Calculated properties

1. AlMe2(OiPr) adsorbed on chlorinated monoclinic HfO2(-111), with 2.3 terminal Cl and 6.9 bridging Cl per nm², coverage 0.76 per nm², intact: RPBE-D3//r2SCAN+rVV10 (remark: not checked against measurements; counts from the monomer, though the vapour can be largely dimers) E_ads (negative for stable adsorption) -0.69 eV
2. Mg₃CdTe₄ (P4̄3m, No. 215), P_Mg defect, an ordered alloy: DD-RSH-CAM (remark: spin-orbit coupling matters here, and is left out; a charge may not be stable) E(2+/3+) - E_VBM 0.21 eV, E_CBM - E(2+/3+) 3.14 eV, E(3−/2−) - E_VBM 3.13 eV, E_CBM - E(3−/2−) 0.22 eV